Simulation summary

Task: estimate the r2SCAN+rVV10 result for tetragonal K2 Mg1 Po4 Sn1 [I-42m, #121].
Answer: in-plane (ab) electron effective mass 0.31 m_0 and c-axis electron effective mass 0.36 m_0

Q: What does r2SCAN+rVV10 give for monoclinic Ho1 La1 S4 Tl2 [P2/m, #10]?
A: The effective mass of electrons at an angle of 5° to [101] is 0.71 m_0, the electron effective mass along b is 1.5 m_0 and the effective mass of electrons at an angle of 10° to [10−1] is 1.6 m_0.

Q: What does r2SCAN+rVV10 give for triclinic C14H14O2Se [P-1, #2]?
A: The electron effective mass m_e* (8° off the b-axis) is 1.1 m_0, the effective mass of electrons at an angle of 19° to [101] is 8.1 m_0 and the effective mass of electrons at an angle of 28° to [10−1] is 14 m_0.

Task: estimate the r2SCAN result for rhombohedral O6 Ti1 Y2 Zn1 [R3, #146].
Answer: in-plane (ab) electron effective mass 5.3 m_0 and c-axis electron effective mass 3.8 m_0

Task: estimate the r2SCAN+U result for monoclinic Co3 O16 Te2 Ti3 [Cm, #8].
Answer: electron effective mass along b 1.5 m_0 and electron effective mass perpendicular to the bc plane 5.8 m_0

Task: estimate the r2SCAN+rVV10 result for monoclinic Cs2 Pr2 Te6 Th1 [C2/m, #12].
Answer: electron effective mass along b 0.49 m_0, electron effective mass at 5° from the a axis 0.60 m_0 and effective electron mass at 5° to the ab-plane normal 1.2 m_0

Q: What does r2SCAN give for orthorhombic Ag2 Ba1 O7 Pa2 [Immm, #71]?
A: The electron effective mass along b is 0.47 m_0, the electron effective mass m_e* along the a direction is 0.70 m_0 and the c-axis electron effective mass is 1.3 m_0.

Task: estimate the r2SCAN+rVV10 result for trigonal F2 O6 P2 Te1 [P-3, #147].
Answer: in-plane (ab) electron effective mass 2.1 m_0 and c-axis electron effective mass 4.4 m_0

Task: estimate the r2SCAN+rVV10 result for monoclinic Ag2 Ge1 Te3 [Cc, #9].
Answer: electron effective mass at 9° from the c axis 0.063 m_0 and electron mass transverse to that direction 0.12 m_0

Q: What does r2SCAN+rVV10 give for orthorhombic Ca1 Cu1 La1 Se2 Te1 [Cmcm, #63]?
A: The electron effective mass m_e* along the a direction is 0.41 m_0, the c-axis electron effective mass is 1.1 m_0 and the electron effective mass along b is 1.9 m_0.

Q: What does r2SCAN+rVV10 give for orthorhombic C10H10F6N2Ti [Ibam, #72]?
A: The electron effective mass along b is 4.5 m_0, the c-axis electron effective mass is 14 m_0 and the electron effective mass m_e* along the a direction is 15 m_0.

Task: estimate the r2SCAN result for orthorhombic neptunium trihydride [Cmc21, #36].
Answer: c-axis electron effective mass 0.81 m_0, electron effective mass along b 1.8 m_0 and electron effective mass m_e* along the a direction 3.0 m_0

Q: What does r2SCAN give for tetragonal ordered Ba0.2Sr0.4Ca0.4F2 [I4/mmm, #139]?
A: The in-plane (ab) electron effective mass is 0.69 m_0 and the c-axis electron effective mass is 5.9 m_0.

Task: estimate the r2SCAN+U result for O3-sodium cobalt oxide [R-3m, #166].
Answer: in-plane (ab) electron effective mass 1.1 m_0 and c-axis electron effective mass 2.0 m_0

Task: estimate the r2SCAN result for rhombohedral Ba2 O6 Po1 Sr1 [R-3, #148].
Answer: in-plane (ab) electron effective mass 0.68 m_0 and c-axis electron effective mass 0.62 m_0

Q: What does r2SCAN give for rhombohedral At1 Li1 Mg2 O6 [R3, #146]?
A: The in-plane (ab) electron effective mass is 0.71 m_0 and the c-axis electron effective mass is 0.70 m_0.

Q: What does r2SCAN give for GdTa3O9 [C2/m]?
A: The electron effective mass along b is 0.47 m_0, the electron effective mass at 2° from the a axis is 0.75 m_0 and the effective electron mass at 2° to the ab-plane normal is 6.0 m_0.

Task: estimate the r2SCAN+rVV10 result for triclinic C16H10S2 [P-1, #2].
Answer: effective mass of electrons at an angle of 27° to [111] 1.1 m_0, effective mass of electrons at an angle of 23° to [1−1−1] 3.0 m_0 and effective mass of electrons at an angle of 26° to [11−1] 17 m_0

Task: estimate the r2SCAN result for tetragonal Ac1 Nb2 O7 Rb1 [P4/mmm, #123].
Answer: in-plane (ab) electron effective mass 0.38 m_0

Q: What does r2SCAN+rVV10 give for C20H16N2 [P21]?
A: The electron effective mass along b is 1.8 m_0, the electron effective mass m_e* along the a direction is 4.4 m_0 and the m_e* (⊥ ab) is 46 m_0.

Task: estimate the r2SCAN result for trigonal B6 Ba1 F2 O24 Si3 Y6 [P3m1, #156].
Answer: in-plane (ab) electron effective mass 1.3 m_0 and c-axis electron effective mass 0.84 m_0

Q: What does r2SCAN+rVV10 give for rhombohedral Bi3 K3 Np1 S8 [R-3m, #166]?
A: The in-plane (ab) electron effective mass is 9.6 m_0 and the c-axis electron effective mass is 30 m_0.

Task: estimate the r2SCAN result for LiBi2IrO6 [P21/c].
Answer: electron effective mass along b 1.9 m_0, effective electron mass at 11° to the ab-plane normal 3.6 m_0 and electron effective mass at 11° from the a axis 7.5 m_0

Task: estimate the r2SCAN result for SrCaGe [Pnma].
Answer: electron effective mass along b 0.13 m_0, c-axis electron effective mass 0.60 m_0 and electron effective mass m_e* along the a direction 0.83 m_0